MACE-MPA-0 (machine-learned potential) gives AgCuPdSn in F$\bar{4}$3m, cubic (remark: without LO-TO splitting) a highest optical phonon frequency at Γ of 152 1/cm.

r²SCAN predicts that platinum monogermanide in F$\bar{4}$3m, cubic (remark: without LO-TO splitting) has a highest optical phonon frequency at Γ of 232 1/cm.